HSE06 hybrid DFT predicts that the (11-20) face of Ca<sub>3</sub>SeC<sub>3</sub> [P-6m2] (10.1 Å thick film) has an electron affinity of 2.38 eV.

r2SCAN meta-GGA gives Pb substituting for In in AgIn2SbTe2 [Cm] (1 in 12) a lattice constant a of 8.012 Å, a lattice constant b of 13.75 Å, a lattice constant c of 7.654 Å, a mean distance from the doped site to its 4 nearest neighbours of 3.086 Å and a change in volume per atom of 0.577 %.

DFT (PBEsol) predicts that a ruthenium-on-cobalt substitution in FeCoNiAl [F-43m] (1 out of 8) (remark: doubtful) has a net spin moment of the cell of 34.05 μB.

r2SCAN meta-GGA gives the (100) face of La<sub>2</sub>NiGaSi<sub>2</sub> [Imm2] (6.2 Å thick film) a work function of 3.62 eV.

DFT (PBEsol) gives an antimony-on-arsenic substitution in Sr<sub>5</sub>Si<sub>2</sub>As [Fmmm] (1 out of 4) a density of states within about 0.4 eV of the Fermi level of 0.367 states/eV per atom.

r2SCAN meta-GGA predicts that the (100) face of SrAu<sub>2</sub>ZnSn [I-4m2] (11.0 Å thick film) has a surface energy of 0.81 J/m2.

vdW-DF3-opt2 gives Y<sub>3</sub>Ir<sub>7</sub>Ni<sub>2</sub> [C2/m] a density of states within about 0.4 eV of the Fermi level of 0.812 states/eV per atom.

PET-MAD-S 1.6 (machine-learned potential) predicts that PdPtGe [I-4m2] has a volume of 16.4 Å³/atom.

HSE06 hybrid DFT predicts that PbTi2SnO6 [Amm2] has a theoretical widest gap near the Fermi level of 2.664 eV and a theoretical gap between filled and empty levels of 2.664 eV.

vdW-DF2 predicts that RuAgSn<sub>4</sub> [Fmmm] has a density of states within about 0.4 eV of the Fermi level of 0.412 states/eV per atom.

r2SCAN meta-GGA predicts that a neutral magnesium-site vacancy in Mg<sub>2</sub>Au<sub>4</sub>CuSn [R-3m] (supercell size: 32 atoms) has a density of states within about 0.4 eV of the Fermi level of 0.287 states/eV per atom.

MACE-MPA-0 (machine-learned potential) gives a neutral copper-site vacancy in BaCaCuAl [R3m] (28-atom supercell, referenced to the pure elements) a formation energy of 0.96 eV.